Computed values

We ran DFT (r2SCAN) on Sc<sub>2</sub>Rh<sub>5</sub>SiB<sub>2</sub> [P4/mbm] and found that its states at the Fermi level is 0.20 per eV per atom.
When Ir<sub>3</sub>InB<sub>2</sub> [Pmma] is calculated with DFT (r2SCAN), the electrons per atom (filled shells, Ir 5d) is 7.9, the band centre from the Fermi level (filled shells, Ir 5d) is -3.95 eV, the electrons per atom (filled shells, In 5s) is 0.9, the band centre from the Fermi level (filled shells, In 5s) is -7.69 eV, the electrons per atom (filled shells, In 5p) is 2.2 and the band centre from the Fermi level (filled shells, In 5p) is -5.11 eV.
We ran DFT (r2SCAN) on CaCu2Ge2 [P4/nmm] and found that its resistivity times mean free path along worst axis is 15.0 ×10⁻¹⁶ Ω m².
We ran DFT (r2SCAN) on YCo<sub>4</sub>Zn [F-43m] and found that its volume is 13.8 Å³/atom.
We ran DFT (r2SCAN) on Sr2MgAu3Ge4 [P-4m2] and found that its width of hyperbolic range is 0.00 eV and its mean interband ε2 from 800 to 2500 nm is 34.
When Ba<sub>6</sub>PdAg<sub>2</sub>Au [P2<sub>1</sub>/c] is calculated with DFT (r2SCAN), the states at Fermi level with spin-orbit coupling is 0.66 per eV per atom.
When NaAgGeBr<sub>4</sub> [Imma] is calculated with r2SCAN+rVV10, the hole mass (along c) is 1.3 m_e, the hole mass (along a) is 1.7 m_e and the hole mass (along b) is 2.5 m_e.
When ScCo<sub>3</sub>Ge<sub>2</sub> [P6/mmm] is calculated with DFT (r2SCAN), the electrons per atom (filled shells, Ge 4p) is 3.1 and the band centre from the Fermi level (filled shells, Ge 4p) is -4.34 eV.
When HfTaSe4 [P2/m] is calculated with r2SCAN+rVV10, the mean interband ε2 from 800 to 2500 nm is 4.0.
We ran DFT (r2SCAN) on TiVPtZn [F-43m] and found that its formation energy is -0.65 eV/atom.
We ran hybrid DFT (HSE06) on Sr<sub>5</sub>Ti<sub>2</sub>N<sub>6</sub> [P-1] and found that its theoretical band gap is 2.41 eV.
We ran DFT (r2SCAN) on CsLiHfF<sub>6</sub> [P-31c] and found that its electron mass (in the ab plane) is 0.58 m_e and its electron mass (along c) is 0.66 m_e.
We ran DFT (r2SCAN) on KInGe2O6 [C2/c] and found that its elastic constant (C11) is 152 GPa, its elastic constant (C12) is 77.7 GPa, its elastic constant (C13) is 55.0 GPa, its elastic constant (C22) is 150 GPa, its elastic constant (C23) is 59.7 GPa and its elastic constant (C33) is 183 GPa.
We ran DFT (r2SCAN) on RhIr4Al5 [P4/mmm] and found that its states at Fermi level with spin-orbit coupling is 0.19 per eV per atom and its cohesive energy with spin-orbit coupling is 5.92 eV/atom.
When MgRhAgIn [F-43m] is calculated with DFT (r2SCAN), the permittivity at 633 nm (ε1) is -5.4 and the permittivity at 633 nm (ε2) is 8.2.
When Sc<sub>2</sub>TiO<sub>5</sub> [Cmc2<sub>1</sub>] is calculated with DFT (r2SCAN), the bulk modulus is 173 GPa.
We ran DFT (r2SCAN) on NiRh<sub>2</sub>Te<sub>2</sub> [Ibam] and found that its field gradient Vzz (Ni) is -4.17 ×10²¹ V/m², its field gradient's asymmetry (Ni) is 0.48, its quadrupole coupling size (Ni) is 16.3 MHz, its highest NQR line (Ni) is 8.48 MHz, its field gradient Vzz (Rh) is 4.63 ×10²¹ V/m² and its field gradient's asymmetry (Rh) is 0.47.
When rhombohedral CsCo2AsBr8 [R-3, rhombohedral] is calculated with r2SCAN+U+rVV10, the mean Bader charge (Cs) is 0.86 e, the mean Bader charge (Co) is 1.08 e, the mean Bader charge (As) is 1.07 e and the mean Bader charge (Br) is -0.51 e.
We ran DFT (r2SCAN) on Ta<sub>5</sub>Nb<sub>4</sub>Pt [P4/mmm] and found that its reflectance (450 nm) is 49 %, its reflectance (550 nm) is 56 %, its reflectance (633 nm) is 63 % and its reflectance (650 nm) is 64 %.
When Rb<sub>2</sub>LiHgCl<sub>5</sub> [Cmc2<sub>1</sub>] is calculated with r2SCAN+rVV10, the energy above hull is 20 meV/atom, the cohesive energy is 2.96 eV/atom, the density is 3.71 g/cm³ and the formation energy with spin-orbit coupling is -1.780 eV/atom.
We ran r2SCAN+rVV10 on In<sub>2</sub>GaBi [P4/mmm] and found that its states at the Fermi level per eV per atom of its element (In 5s) is 0.16, its states at the Fermi level per eV per atom of its element (In 5p) is 0.23, its states at the Fermi level per eV per atom of its element (Ga 4s) is 0.16, its states at the Fermi level per eV per atom of its element (Ga 4p) is 0.26, its states at the Fermi level per eV per atom of its element (Bi 6s) is 0.037 and its states at the Fermi level per eV per atom of its element (Bi 6p) is 0.62.
We ran DFT (r2SCAN) on LaTiS<sub>3</sub> [Pnma] and found that its electron effective mass is 1.10 m_e.
We ran r2SCAN+U on Sr<sub>2</sub>Cu<sub>2</sub>GaAlO<sub>7</sub> [Ima2] and found that its field gradient Vzz (Al) is -2.72 ×10²¹ V/m², its field gradient's asymmetry (Al) is 0.11, its quadrupole coupling size (Al) is 9.65 MHz and its highest NQR line (Al) is 2.89 MHz.
We ran DFT (r2SCAN) on Na<sub>2</sub>CuAs [Cmcm] and found that its gap slope with pressure is -19.1 meV/GPa, its theoretical gap slope with log volume is 0.65 eV, its theoretical least direct gap slope with log volume is 0.10 eV and its hydrostatic bulk modulus is 33.9 GPa.
When TiRhPdCu [Pmmm] is calculated with DFT (r2SCAN), the plasma frequency is 2.74 eV, the rms Fermi velocity is 4.57 ×10⁵ m/s, the resistivity times mean free path is 33.7 ×10⁻¹⁶ Ω m², the lowest plasma frequency is 2.43 eV, the highest plasma frequency is 3.08 eV and the resistivity times mean free path along best axis is 28.4 ×10⁻¹⁶ Ω m².
When LaNi<sub>2</sub>ZnAl<sub>4</sub> [Immm] is calculated with DFT (r2SCAN), the elastic constant (C11) is 173 GPa, the elastic constant (C12) is 69.2 GPa, the elastic constant (C13) is 43.2 GPa, the elastic constant (C22) is 192 GPa, the elastic constant (C23) is 74.3 GPa and the elastic constant (C33) is 151 GPa.
When Ti4SnBi [C2/m] is calculated with DFT (r2SCAN), the field gradient Vzz (Sn) is -4.99 ×10²¹ V/m², the field gradient's asymmetry (Sn) is 0.29, the field gradient Vzz (Bi) is 7.66 ×10²¹ V/m², the field gradient's asymmetry (Bi) is 0.13, the quadrupole coupling size (Bi) is 78.2 MHz and the highest NQR line (Bi) is 13.0 MHz.
When Cu<sub>3</sub>Mg(OH)<sub>6</sub>Cl<sub>2</sub> [R-3m] is calculated with r2SCAN shifted to the HSE06 gap, the onset of direct absorption at 1 per μm is 3.96 eV, the theoretical onset above band gap is 0.00 eV, the onset of direct absorption at 10 per μm is 4.01 eV, the direct absorption at 589 nm is 0.00 per μm and the efficiency of an ideal solar cell 0.5 μm thick by direct absorption is 0.0 %.
When Au<sub>8</sub>InSb<sub>2</sub> [P-1] is calculated with DFT (r2SCAN), the electrons per atom (filled shells, Sb 5s) is 1.8, the band centre from the Fermi level (filled shells, Sb 5s) is -9.52 eV, the electrons per atom (filled shells, Sb 5p) is 3.4 and the band centre from the Fermi level (filled shells, Sb 5p) is -3.92 eV.
We ran DFT (r2SCAN) on Y<sub>3</sub>Ru<sub>4</sub>Si<sub>12</sub> [Cmce] and found that its electrons per atom (filled shells, Y 4d) is 2.2, its band centre from the Fermi level (filled shells, Y 4d) is -3.69 eV, its electrons per atom (filled shells, Ru 4d) is 7.6, its band centre from the Fermi level (filled shells, Ru 4d) is -3.29 eV, its electrons per atom (filled shells, Si 3p) is 2.7 and its band centre from the Fermi level (filled shells, Si 3p) is -4.60 eV.
We ran DFT (r2SCAN) on Rb5OsO6 [C2/m] and found that its volume is 18.9 Å³/atom.
When CaMg2Al2 [I4/mmm] is calculated with DFT (r2SCAN), the width of hyperbolic range is 0.00 eV and the mean interband ε2 from 800 to 2500 nm is 25.